Computed values

CdTiV in I4mm
functional: r2SCAN
average DOS within approximately ±0.2 eV of the Fermi level: 0.950 states/eV per atom
mean magnitude of the group velocity on the Fermi surface: 2.585 10⁵ m/s